Simulation summary

We ran rev-vdW-DF2 on AlMe2(OiPr) adsorbed on bare θ-TaN(0001), ending in Ta (molecular adsorbate, areal density 1.12 nm⁻²) (remark: the surface is metastable, as it has a lower form; at best metastable, as a reacted form is lower in r2SCAN+rVV10) and found that its minimum O-Ta distance between adsorbate O and surface Ta is 2.07 Å.
We ran vdW-DF2 on 4-hydroxypent-3-en-2-one (acetylacetone enol) adsorbed on the bare TaC (100) facet (molecular adsorbate, areal density 0.78 nm⁻²) and found that its minimum O-Ta distance between adsorbate O and surface Ta is 2.07 Å.